At the r2SCAN+rVV10 level, the band of the O-H stretch of hydrogen-bonded OH bonded to two Hf (the higher in wavenumber of 2 such; one mode per cell) at the reacting site after the step O-H* + MoO2Cl2 → O-MoO2Cl* + HCl on hydroxylated (1̄11) face of monoclinic-phase HfO₂ with singly coordinated OH at 2.3 nm⁻² and bridging OH at 2.3 nm⁻² (1.3 nm² surface cell) (remark: such values missed their lab check in r2SCAN+rVV10; the product may have lower forms) shows a harmonic normal-mode frequency of 3670 cm⁻¹ and a harmonic frequency with H replaced by D of 2671 cm⁻¹. According to transition-state theory on r2SCAN+rVV10, the reaction Ru(tmm)(CO)3 → Ru(tmm)(CO)2* + CO* (Ru(tmm)(CO)3 = tricarbonyl(trimethylenemethane)ruthenium) at a full inhibitor layer of benzotriazole (bound by benzotriazole → C6H4N3* + ½ H2; 4.7 per nm²), less one molecule per cell, on clean Cu(111) (1.48 nm² supercell, gas pressure 10 Pa) (remark: not checked against measurements; the inhibitors move aside, over an unknown barrier; with estimated vibrations) has a log10 of the prefactor of the reaction from the adsorbed state in s⁻¹ at 250 °C of 13.0 and a log10[k(250 °C)/s⁻¹] for the adsorbed precursor state reacting of -3.4. At the harmonic transition-state theory on optB88-vdW//rev-vdW-DF2 level, the reaction Al(CH3CH(CH2)CH3)2(CH3CH(CH3)O)* → Al(CH3CH(CH2)CH3)2* + CH3CH(CH3)O* on Al-terminated γ-TiAl(110) (remark: the same calculation in rev-vdW-DF2 missed its lab check on barriers) shows a decadic logarithm of the forward rate coefficient in s⁻¹ at 200 °C of 4.7, a decadic logarithm of the forward rate coefficient in s⁻¹ at 300 °C of 6.2, a decadic logarithm of the forward rate coefficient in s⁻¹ at 400 °C of 7.2, a log10 of the backward rate constant in site⁻¹ s⁻¹ at 300 °C and unit coverages of 7.2 and a log10 of the reactive sticking coefficient at 300 °C of 0.0. At the PBEsol ΔSCF on HSE06 geometries level, an O atom (bonded to 2 Si at 1.58 to 1.60 Å with an angle of 149°; 4.6 Å into the amorphous Si2N2O from the interface) in a stack of Si2N2O on Si(001) (remark: atoms' shifts narrowly missed their lab check; one small model of the interface) shows an O 1s core-electron binding energy shift (ΔCEBE), with the a-Si₂N₂O interior average set to zero of -0.07 eV, an initial-state ΔBE(O 1s) vs. mean line in the a-Si₂N₂O interior of -0.13 eV and a final-state (relaxation) component of the O 1s chemical shift referenced to the mean peak position inside the amorphous Si₂N₂O of 0.06 eV.